Simulation summary

| Crystal | Space group | Case | Functional | Remark | Result |
|---|---|---|---|---|---|
| cubic TmHg(110) surface | Pm-3m, #221 | film thickness 5.2 Å | r²SCAN | doubtful: the cells may be in different spin or electronic states, so their differences needn't come from the stated change | mean density of states in a window of roughly ±0.2 eV centred on EF 1.833 states/eV per atom; electron spin polarization in an energy window around EF -62.44 % |
| rhombohedral ordered Sn0.5Ge0.5Se0.5Te0.5 | R3m, #160 | - | HSE | doubtful: it includes the strain energy of another functional's geometry | enthalpy of formation -0.2 eV per atom |
| Sc5Ru4Ga | P4/mmm | (110) surface, 9.1 Å film | DFT-LDA | - | computed electronic band gap 0.0 eV |
| rhombohedral Ta5V2C7 | R-3m, #166 | P-on-C substitution (site 4 of 4), 4.76% P substitution | HSE | - | mean density of states in a window of roughly ±0.4 eV centred on EF 0.284 states/eV per atom |
| Fe3Ga2 | - | (10-11) surface slab, film thickness ~8 Å | r²SCAN | doubtful | work function φ 4.5 eV |
| monoclinic NbW3S8 | Pm, #6 | - | rVV10 | - | softest optical mode frequency at q = 0 (negative if unstable) 76.87 cm^-1 |
| monoclinic SnPt3S4Se4 | Cm, #8 | - | optB88-vdW | doubtful: the gap is so narrow that the bands may be inverted | directional harmonic mean hole mass ⟨1/mh*⟩⁻¹ 0.441 m_0 |
| trigonal BeZn2SeTe2(11-20) surface | P3m1, #156 | film thickness 10.2 Å | PET-OMAD-S (machine-learned potential) | - | surface energy σ 0.3 J/m2 |